LaAlxSc1−xO3 (x = 0.25)/La0.5Y0.5Al0.25Lu0.75O3 on a (001) Ba0.5Ca0.5SnO3 substrate was studied in a dielectric-dependent hybrid+SOC (remark: this method failed a lab check: barrier for electrons), where its conduction band offset (La0.5Y0.5Al0.25Lu0.75O3 relative to LaAl0.25Sc0.75O3) equals 0.735 eV.
Within r²SCAN, amorphous Tm0.6Ga0.4O1.5 on InGaAs2 (remark: a learned potential made the glass; this method failed its lab check) is found to have a density of the insulating layer of 7.658 g/cm^3 and an insulator ε_∞ of 3.618.
IrO2(101) (P42/mnm) on top of AlInN2(110) (Pmc21) [wurtzite (10-10)] was studied in r2SCAN+rVV10, where its minimum atom–atom distance between film and substrate equals 1.82 Å and its interface dipole (ID) equals 0.39 eV.
Within r2SCAN+rVV10, Zn(0001) deposited on scheelite-structured SrMoO4(112) is found to have a vertical distance across the interface of 1.98 Å.